Calculations on Sc6Cu5Zn (Cmmm) with DFT-r2SCAN yield a first-neighbor distance r(Sc–Cu) of 2.79 Å and a first-neighbor distance r(Sc–Zn) of 2.84 Å.

Calculations on Mg5Pd6Bi (Cmmm, #65) with DFT-r2SCAN yield a perceptual lightness L* of 80, a colour parameter a* of 0.00, a b* of 9 and a C* value in CIELAB color space of 9.

With r²SCAN+U, we obtain for Sr4NiO6 (R-3c, #167) a Ni 3d orbital occupancy per atom of 8.0, a nickel 3d band centre (filled states only, valence band top at zero) of -3.33 eV, an O 2p orbital occupancy per atom of 5.2 and an oxygen 2p band centre (filled states only, valence band top at zero) of -1.40 eV.

Calculations on Sr2Pt2Cu (Immm, #71) with DFT-r2SCAN yield a Fermi-level density of states of 0.31 per eV per atom.

With DFT-r2SCAN, we obtain for LaPd2GeSi (I4mm, #107) a shear modulus of 51.2 GPa, an E of 135 GPa, a ν of 0.31, a D_calc of 7.97 g/cc, a bulk modulus −V(∂P/∂V) of 120 GPa and a universal elastic anisotropy index of 0.25.

With DFT-r2SCAN, we obtain for Sc4IrZn3 (P4/mmm, #123) a Sc 3d orbital occupancy per atom of 2.1, a band center ε_3d − EF of occupied Sc states of -1.90 eV, an Ir 5d orbital occupancy per atom of 8.1, a band center ε_5d − EF of occupied Ir states of -2.89 eV, a Zn 3d orbital occupancy per atom of 9.9 and a band center ε_3d − EF of occupied Zn states of -7.29 eV.

Calculations on Sr2AgHg (Amm2, #38) with DFT-r2SCAN yield a plasma frequency of 3.78 eV, an rms band velocity at the Fermi level of 5.19 ×10⁵ m/s, an electrical resistivity times electron MFP of 20.2 ×10⁻¹⁶ Ω m², a lowest Drude plasma frequency of 3.38 eV, a highest plasma frequency ωp in any direction of 4.29 eV and a best-axis ρλ of 17.2 ×10⁻¹⁶ Ω m².

With r²SCAN+rVV10, we obtain for C12H8F2N2O2 (P-1, #2) an electron effective mass of 7.60 m₀.

Calculations on KAg2AsSe3S (Cm, #8) with r²SCAN+rVV10 yield a hull distance of 20 meV per atom, a cohesive energy per atom of 3.10 eV/atom and a D_calc of 4.89 g/cc.

Calculations on tetrafluorobenzene (P21/c, #14) with r²SCAN+rVV10 yield a C 2p orbital occupancy per atom of 2.5, a carbon 2p band centre (filled states only, valence band top at zero) of -5.44 eV, a H 1s orbital occupancy per atom of 0.7, a hydrogen 1s band centre (filled states only, valence band top at zero) of -6.31 eV, a F 2p orbital occupancy per atom of 5.3 and a fluorine 2p band centre (filled states only, valence band top at zero) of -6.03 eV.

With DFT-r2SCAN, we obtain for vlodavetsite (Ca2Al(SO4)2ClF2·4H2O) an energy separation between the two highest valence bands of 0.00 eV.

Calculations on C16H12O5Zn (P2/c, #13) with r²SCAN + SOC yield a valence-band spin splitting of 0.00 meV, a coefficient α of the SOC-induced valence-band spin splitting of 0.00 eV Å, a conduction band spin-splitting energy of 0.00 meV and a conduction-band spin-splitting coefficient α of 0.00 eV Å.

With DFT-r2SCAN, we obtain for LiNbOsGe (F-43m, #216) an energy separation between the two highest valence bands of 0.00 eV.

With DFT-r2SCAN, we obtain for NaLiP2O6 (C2/c) a hull distance of 15 meV per atom, a cohesive energy per atom of 5.06 eV/atom and a D_calc of 2.73 g/cc.

With DFT-r2SCAN, we obtain for NiPd (Cmcm, #63) a reflectivity for light of wavelength 450 nm of 64 %, a reflectivity for light of wavelength 550 nm of 67 %, a reflectivity for light of wavelength 633 nm of 68 % and a reflectivity for light of wavelength 650 nm of 68 %.

With DFT-r2SCAN, we obtain for CaMgNiGe2 (I-4m2, #119) (remark: metallic, and in good metals electrons carry most of the heat) a Pugh's ratio B/G of 1.63, a longitudinal wave speed cL of 5.36 km/s, a transverse sound velocity of 3.12 km/s, a mean acoustic wave velocity of 3.46 km/s, a Debye temperature TD of 389 K and a glass limit of κ_lat of 0.92 W/(m K).